Calculated properties

## YAl2N3 [Cm], on the lattice of InAl2N3
DFT-PBE results
nearest-neighbor distance averaged over all atoms: 1.929 Å
average Y-site bond length (4 nearest neighbors): 2.208 Å

## CoZnAsBr [R3m], +2.4% biaxial strain in the (0001) plane, other dimensions held
DFT-PBEsol results
nearest-neighbor distance averaged over all atoms: 2.339 Å
shortest bond length from Br to its first coordination sphere: 2.411 Å
first-shell Br bond distance (max.): 2.628 Å

## ordered In<sub>0.6</sub>Al<sub>0.4</sub>P [R3m, no. 160], at the lattice parameters of Ga<sub>3</sub>Al<sub>2</sub>P<sub>5</sub>
DFT-PBE results
nearest-neighbor distance averaged over all atoms: 2.346 Å
average In-site bond length (4 nearest neighbors): 2.434 Å

## BaMnO2S [P4/mmm], on the lattice of BaTiO2S
DFT-PBEsol results
nearest-neighbor distance averaged over all atoms: 2.281 Å
average Mn-site bond length (4 nearest neighbors): 2.044 Å